beta-GaCo, at 9 GPa | DFT-PBEsol | calculated band gap Eg: 0.00 eV
PdSr₃Ba in I4mm | PET-OMat-S (machine-learned potential) | formation energy per atom: -0.29 eV atom⁻¹
In₃Ru₂Ta₃ in P-62m | PET-MAD-S 1.6 (machine-learned potential) | mean atomic volume: 18.1 Å3/atom
L12 PtFe₃ in Pm-3m, +2.4% biaxial strain in the (110) plane | DFT-r2SCAN (remark: without LO-TO splitting) | highest Γ-point phonon frequency: 281 cm^-1
AlIn₄AsSb₄ in R3m | DFT-r2SCAN | formation energy per atom: -0.25 eV atom⁻¹
fct PtFe, +3% uniaxial strain along [100], other dimensions held | DFT-PBEsol (remark: without LO-TO splitting) | highest Γ-point phonon frequency: 225 cm^-1
AlInN₂ in P3m1 | MN15 | calculated Eg (direct): 3.718 eV; vs expt.: Al0.5In0.5N (alloy, wurtzite, P63mc): optical gap = 2.56 eV (film, sputtered on sapphire, degenerate n-type 10^20-10^21 cm-3, Burstein-Moss shifted)
CaSe in P6₃/mmc | TASK | calculated Eg (direct): 3.812 eV; vs expt.: CaSe (phase not stated): smallest direct gap = 4.9 eV (2 K, at X)
ZrV2N in P4/nmm | DFT-r2SCAN | calculated band gap Eg: 0.00 eV
Ga₃InNP₂As in Pmm2 | optB88-vdW (remark: doubtful: it includes the strain energy of another functional's geometry) | mixing enthalpy with respect to Pmm2 In₄NP₂As and Pmm2 Ga₄NP₂As: -24.73 meV per atom
Mo2AlRh in Cmmm, on the lattice of Mo2IrRh | HISS | electronic density of states near the Fermi level (within about 0.2 eV): 0.567 states/eV per atom | ⟨vF⟩: 4.589 10⁵ m/s
Y2ZrN3 in P-3m1, at 8 GPa | DFT-PBEsol | electronic density of states near the Fermi level (within about 0.2 eV): 0.183 states/eV per atom